amorphous In-Ga-O with In:Ga = 1:1, Ga atom (bonded to 4 O at 1.83 to 1.87 Å) (the higher in coupling of 2 such), undefected host, quenched structure no. 3; HSE06 on r²SCAN geometries (remark: such values missed their lab check; a learned potential made the glass); quadrupole coupling C_Q of ⁷¹Ga: 10.1 MHz
amorphous InGaZnO4, Ga atom (bonded to 4 O at 1.84 to 1.87 Å), defect-free, quenched sample 1; r²SCAN with semicore states (remark: such values missed their lab check; a learned potential made the glass); quadrupole coupling C_Q of ⁷¹Ga: -9.0 MHz
amorphous InGaZnO_x (In/Ga/Zn molar ratio 1/1/2), Ga atom (bonded to 4 O; 2.95 Å from the defect) at an O vacancy holding two H (charge 0; as two H on metals; the missing O was bonded to 1 In, 1 Ga and 2 Zn; nearest metals In at 1.9 Å, Zn at 2.4 Å, Zn at 2.4 Å, Ga at 2.7 Å and Zn at 3.4 Å); HSE06 on r²SCAN geometries (remark: such values missed their lab check; a learned potential made the glass; includes a lasting rearrangement of the glass; the sign means little, as η is near 1); quadrupole coupling C_Q of ⁷¹Ga: 12.6 MHz
amorphous InGaZnO_x (In/Ga/Zn molar ratio 1/1/4), Ga atom (bonded to 4 O; 3.75 Å from the defect) at interstitial H (charge -1; as H on metal; nearest metals Zn at 1.7 Å, In at 2.0 Å, Zn at 2.4 Å, Zn at 3.1 Å and Ga at 3.3 Å); HSE06 on r²SCAN geometries (remark: such values missed their lab check; a learned potential made the glass; usually not the lowest form at this charge); quadrupole coupling C_Q of ⁷¹Ga: 22.4 MHz
amorphous Ga2O3, Ga atom (bonded to 4 O at 1.78 to 1.89 Å), defect-free, quenched sample 1; r2SCAN (remark: such values missed their lab check; a learned potential made the glass); quadrupole coupling C_Q of ⁷¹Ga: -23.9 MHz; field-gradient asymmetry η: 0.15
amorphous Ga-Zn-O with Ga:Zn = 5:1, Ga atom (bonded to 5 O; 3.94 Å from the defect) at an O vacancy holding one H (charge -1; as H on metal; the missing O was bonded to 2 Ga and 2 Zn; nearest metals Ga at 1.4 Å, Ga at 1.7 Å, Ga at 2.1 Å, Ga at 3.0 Å and Ga at 3.6 Å); r2SCAN (remark: such values missed their lab check; a learned potential made the glass; metals trap two of the electrons, and in HSE06 such forms are almost never as stable as charge +1; the sign means little, as η is near 1); quadrupole coupling C_Q of ⁷¹Ga: 13.8 MHz; field-gradient asymmetry η: 0.92
amorphous In-Ga-O with In:Ga = 1:5, Ga atom (bonded to 5 O; 2.67 Å from the defect) at an O vacancy holding two H (charge 0; as two H on metals; the missing O was bonded to 1 In and 3 Ga; nearest metals Ga at 2.1 Å, Ga at 2.1 Å, In at 2.3 Å, Ga at 2.8 Å and In at 3.5 Å); r2SCAN (remark: such values missed their lab check; a learned potential made the glass); quadrupole coupling C_Q of ⁷¹Ga: -21.9 MHz; field-gradient asymmetry η: 0.33
amorphous InGaZnO_x (In/Ga/Zn molar ratio 1/3/2), Ga atom (bonded to 4 O; 3.56 Å from the defect) at an O vacancy holding one H (charge +1; as H on metal; the missing O was bonded to 1 In, 1 Ga and 1 Zn; nearest metals Zn at 1.8 Å, In at 2.2 Å, Ga at 2.7 Å, Zn at 3.3 Å and Zn at 3.7 Å); LAK on r²SCAN geometries (remark: such values missed their lab check; a learned potential made the glass); quadrupole coupling C_Q of ⁷¹Ga: 24.7 MHz
amorphous InGaZnO_x (In/Ga/Zn molar ratio 2/1/1), Ga atom (bonded to 4 O; 2.34 Å from the defect) at interstitial H (charge -1; as a hydroxyl; nearest metals Ga at 2.3 Å, Ga at 2.4 Å, Zn at 2.6 Å, Zn at 2.6 Å and Zn at 2.6 Å); r2SCAN (remark: such values missed their lab check; a learned potential made the glass; it may ionize in a larger cell; metals trap two of the electrons, and in HSE06 such forms are almost never as stable as charge +1); quadrupole coupling C_Q of ⁷¹Ga: 20.5 MHz; field-gradient asymmetry η: 0.39
amorphous InGaZnO_x (In/Ga/Zn molar ratio 1/4/1), Ga atom (bonded to 4 O at 1.80 to 1.88 Å), undefected host, quenched structure no. 1; HSE06 on r²SCAN geometries (remark: such values missed their lab check; a learned potential made the glass); quadrupole coupling C_Q of ⁷¹Ga: -18.3 MHz
amorphous InGaZnO_x (In/Ga/Zn molar ratio 2/2/1), Ga atom (bonded to 4 O at 1.83 to 1.86 Å), undefected host, quenched structure no. 2; r²SCAN with semicore states (remark: such values missed their lab check; a learned potential made the glass; the sign means little, as η is near 1); quadrupole coupling C_Q of ⁷¹Ga: 15.5 MHz
amorphous InGaZnO_x (In/Ga/Zn molar ratio 1/2/1), Ga atom (bonded to 4 O at 1.80 to 1.90 Å), undefected host, quenched structure no. 4; r2SCAN (remark: such values missed their lab check; a learned potential made the glass; the sign means little, as η is near 1); quadrupole coupling C_Q of ⁷¹Ga: -18.4 MHz; field-gradient asymmetry η: 1